Within r²SCAN, ZrPt6Cd in P4/mmm is found to have a resistivity times mean free path along worst axis of 13.0 ×10⁻¹⁶ Ω m².